{"compound": "Ca3Be2Si4", "space_group": "#189", "method": "r2SCAN meta-GGA", "bulk modulus K [GPa]": 69}